Simulation summary

IrAsTe (P213) was studied in PBEsol (remark: doubtful: two programs disagree under PBEsol), where its formation enthalpy equals -0.46 eV/atom.
RuNO$_2$F$_6$ (Cmmm, orthorhombic) (at 4.5 GPa) was studied in r²SCAN+D3(BJ), where its a-axis lattice constant equals 6.660 Å, its lattice constant b equals 6.273 Å, its lattice parameter c equals 5.369 Å, its density ρ equals 3.866 g/cc, its average nearest-neighbor distance equals 1.634 Å and its shortest N–X distance (X in the first shell) equals 1.113 Å.
Zn$_2$BeSTe$_2$ (P6$_3$mc, hexagonal) was studied in PET-OMAD-S (machine-learned potential), where its frequency of the lowest Γ-point optical mode (negative values denote imaginary frequencies) equals 29.59 cm⁻¹.
As measured, GaN (P63mc) has a thermal conductivity of 2 W/(cm K) (single crystal, 1e+18 carriers per cm³, in the basal plane, 298 K, n-type, laser flash) and a thermal conductivity of 2 W/(cm K) (single crystal, 1e+18 carriers per cm³, along c, 298 K, n-type, laser flash). As measured, unstrained GaN (wurtzite, P63mc) has a thermal conductivity of 2.25 W/(cm K), or 225 W/(m K) (300 K). Within PBEsol, zinc-blende gallium(III) nitride (+1.5% uniaxial strain along [111]) is found to have a frequency of the lowest Γ-point optical mode (negative values denote imaginary frequencies) of 521.1 cm⁻¹, a directionally averaged lattice thermal conductivity κ$_L$ at 300 K of 193.9 W/m·K, a κ$_L$ perpendicular to c at 300 K of 196.6 W/m·K, a κ$_L$ along the c axis at 300 K of 188.6 W/m·K and an isotopically pure lattice thermal conductivity κ$_{pure}$ at 300 K, averaged over x, y and z of 269.8 W/m·K.
ZnCu$_2$SiS$_2$Te$_2$ (C2, monoclinic) (+1.5% biaxial strain in the (001) plane, other dimensions held) was studied in vdW-DF-cx, where its elastic strain energy equals 4.573 meV per atom and its ⟨σ$_∥$⟩ (tension positive) equals 2.091 GPa.
CuPtSc (Cmcm, orthorhombic) was studied in BLYP, where its density of electronic states g(E) within roughly 0.2 eV on either side of the Fermi level equals 0.593 states/eV per atom.
BiCdS$_2$I (C2/m, monoclinic) (on the lattice of MgBiS2I) was studied in PBEsol, where its frequency of the lowest Γ-point optical mode (negative values denote imaginary frequencies) equals 33.23 cm⁻¹.
Fe$_2$CaSi$_2$ (I4/mmm, tetragonal) was studied in PET-OMat-S (machine-learned potential) (remark: doubtful: it relaxed to a cell whose proportions differ from the given one's by over 8%; without LO-TO splitting), where its highest Γ-point phonon frequency equals 394 cm⁻¹.
Y$_2$C$_3$N$_6$ (C2/m, monoclinic) (+2.4% biaxial strain in the (001) plane, other dimensions held) was studied in r²SCAN, where its frequency of the lowest Γ-point optical mode (negative values denote imaginary frequencies) equals 104.5 cm⁻¹, its mean clamped-ion dielectric constant equals 4.116 and its static refractive index n(0) averaged over directions equals 2.029.
PbSr$_4$Te$_5$ (I4/m, tetragonal) was studied in PBEsol, where its elastic-constant Debye temperature T$_D$ equals 197.2 K.
Within r²SCAN, Cu$_2$AgPt (Fm$\bar{3}$m, cubic) is found to have an atomic volume of 13.9 Å^3/atom.
Within PBEsol, CdCs$_2$S$_2$ (Ibam, orthorhombic) (+1.6% biaxial strain in the (010) plane, other dimensions held) is found to have a static relative permittivity of 10.5.
Within PBEsol, WTa$_4$ (R$\bar{3}$m, rhombohedral) (remark: without LO-TO splitting) is found to have a highest Γ-point phonon frequency of 175 cm⁻¹.
Within r²SCAN+rVV10, Sn$_3$Zr$_2$S$_{10}$ (P$\bar{3}$m1, trigonal) (remark: doubtful: it includes the strain energy of another functional's geometry) is found to have a formation enthalpy of -1.09 eV/atom.
Within MACE-MPA-0 (machine-learned potential), NiTiNb$_2$ (P4mm, tetragonal) is found to have an atomic volume of 16.0 Å^3/atom.
KRb3In4Pb2Sn2 (I4mm) was studied in r²SCAN, where its formation enthalpy equals -0.31 eV/atom.
Within N12, Y2CoAl3 (Cm) is found to have a formation enthalpy of -0.49 eV/atom.
rutile molybdenum dioxide was studied in PBEsol+DMFT, where its maximum long-time d-shell magnetic moment in the paramagnetic phase equals 1.590 μ_B and its highest instantaneous on-site magnetic moment of the d electrons equals 2.103 μ_B.
Si7Sn (I-42m) was studied in HSE06, where its calculated direct band gap equals 1.190 eV.
Within PET-OMAD-S (machine-learned potential), Ga$_2$PdPtTi$_2$ (P$\bar{6}$m2, hexagonal) is found to have an arithmetic mean of the Voigt and Reuss shear moduli of 49.37 GPa, an isotropic Young's modulus in the Voigt–Reuss–Hill (VRH) scheme of 134.0 GPa, a C$_{11}$ of 273.6 GPa, a C$_{12}$ of 142.0 GPa, a C$_{13}$ of 93.77 GPa and a C$_{33}$ of 223.6 GPa.
Within PET-OMAD-S (machine-learned potential), Al$_2$RhRu (P4/mmm, tetragonal) is found to have an atomic volume of 13.1 Å^3/atom.
Within r²SCAN, Li2AgBiCl6 (R3) is found to have a m$_h$* (harmonic average over directions) of 2.497 mₑ.
Within r²SCAN, ZrBaN$_2$ (I$\bar{4}$2d, tetragonal) (remark: without LO-TO splitting) is found to have a highest Γ-point phonon frequency of 785 cm⁻¹.
InCuNiNb (F$\bar{4}$3m, cubic) was studied in SCAN+rVV10, where its formation enthalpy equals -0.11 eV/atom.